Computed values

Pb2ZrSnO6 (Amm2) / HSE03 / calculated band-gap energy: 3.12 eV
LaYO$_{3}$ (lanthanum yttriate) (No. 156) / GGA-PBEsol / heat of formation: -3.52 eV per atom
Ba2ZrSnO6 (P4/mmm) / GGA-PBEsol / average volume per atom: 14.4 Å³ per atom
KO$_{6}$ScSn$_{2}$ (No. 25), (010) in-plane biaxial strain of +1.5%, no out-of-plane cell relaxation / GGA-PBE / average electron effective mass: 0.29 m0
CN$_{5}$Ta$_{6}$ (No. 10) / r²SCAN / mass density: 14.96 g/cc / mean nearest-neighbour distance: 2.178 angstrom / lattice parameter along the a axis: 5.413 angstrom / b: 3.117 angstrom / c: 7.681 angstrom / β angle of the conventional unit cell: 90.13 °
MgCu3O4 (Amm2) / GGA-PBEsol / average volume per atom: 11.9 Å³ per atom
Al$_{8}$MoTi$_{3}$ (No. 38), [100] axis strained uniaxially by +0.75% / GGA-PBEsol / calculated band-gap energy: 0.00 eV
BaCdAsF (P4/nmm), +3% uniaxial strain along [001], other dimensions held / rev-vdW-DF2 / hole effective mass (harmonic mean over directions): 0.346 m0 / E$_{strain}$: 3.694 meV per atom / uniaxial normal stress (compression negative): 1.615 GPa
In4Ga2PSb5 (P3m1) / vdW-DF-C09 / average volume per atom: 31.7 Å³ per atom
MoS$_{2}$Se$_{2}$W (No. 187) / CHGNet 0.3.0+D3(BJ) (machine-learned potential) / average volume per atom: 18.7 Å³ per atom
O$_{8}$SiY$_{4}$ (No. 12), at 1.5 gigapascals / CHGNet 0.3.0 (machine-learned potential) / average volume per atom: 13.9 Å³ per atom
Cu3Au-type MnNi$_{3}$ / GGA-PBEsol / N(E$_{F}$): 1.057 states/eV per atom / spin polarization near the Fermi level: 7.14 % / largest local magnetic moment (spin contribution): 2.969 μB [observed: ordered moment = 3.2 μB (for Mn, ordered alloy)]
Cd$_{5}$S$_{4}$Te (No. 166) / DFT-LDA / average volume per atom: 20.9 Å³ per atom
WSe$_{2}$ (tungsten(IV) selenide), 2D form, both in-plane lattice constants changed by -0.5% / r²SCAN / mean nearest-neighbour distance: 2.531 angstrom / height difference Δz between the highest and lowest atoms: 3.334 angstrom / shortest Se–neighbor distance in the first coordination shell: 2.531 angstrom / longest Se bond length in the first coordination shell: 2.531 angstrom
LiTiO2 (P4/mmm) / vdW-DF / C$_{13}$: 71.01 GPa / C$_{33}$: 525.7 GPa / C$_{44}$: 129.3 GPa / ν (Hill average): 0.233 / polycrystalline longitudinal sound velocity: 9.036 km s⁻¹ / shear sound speed (polycrystalline): 5.331 km s⁻¹
GeSb$_{2}$Te$_{4}$ (GST-124) (No. 119) / GGA-PBE / average volume per atom: 33.0 Å³ per atom
monoclinic disodium carbonate, ε$_{biax}$ = +1.2% in the (100) plane / GGA-PBE / E$_{strain}$: 0.745 meV per atom / direction-averaged in-plane stress σ$_{ip}$ (positive for tension): 1.071 GPa
fcc nickel / GGA-PBE / bulk modulus B$_{0}$: 196 GPa [observed: bulk modulus = 176 GPa (fcc, polycrystal)]
V$_{2}$O$_{5}$ (divanadium pentoxide) (No. 12) / r²SCAN (remark: doubtful: it includes the strain energy of another functional's geometry) / heat of formation: -2.44 eV per atom [observed: V2O5 (Pmmn): formation enthalpy = -373 kcal/mol (298 K)]
GaAlN2 (P3m1), +2% biaxial strain in the (11-20) plane / SevenNet-0 (machine-learned potential) / average volume per atom: 11.5 Å³ per atom
Hg$_{2}$SSe (No. 26), lattice parameters set to Cd$_{2}$SSe values / GGA-PBEsol / calculated band-gap energy: 0.00 eV
BN$_{2}$Sc (No. 8), ε$_{biax}$ = +0.8% in the (100) plane / GGA-PBEsol / average volume per atom: 9.5 Å³ per atom
Co4AlGe (P-6m2) / SevenNet-l3i5 (machine-learned potential) / average volume per atom: 11.6 Å³ per atom
FeMnNi$_{2}$ (No. 47), ε$_{biax}$ = +1% in the (100) plane / RPBE / magnetization M: 1.89 μB per atom